| compound | system | theory | remark | O 1s BE shift (initial state only) vs. mean O BE of the defect-free film [eV] | O 1s binding energy shift without final-state effects, relative to the same atom in the absence of the defect [eV] |
|---|---|---|---|---|---|
| amorphous In-Ga-Zn-O (In:Ga:Zn = 2:1:2) | O atom (bonded to 1 In, 2 Ga and 1 Zn; 2.68 Å from the defect) at interstitial H (charge -1; as H on metal; nearest metals Zn at 1.7 Å, Zn at 1.8 Å, In at 3.0 Å, Ga at 3.0 Å and In at 3.2 Å) | r2SCAN | not checked against measurements; a learned potential made the glass; usually not the lowest form at this charge; without the cell's charged background, about 0.2 eV higher per unit of positive charge; with the core hole its sign may differ | 0.73 | 0.18 |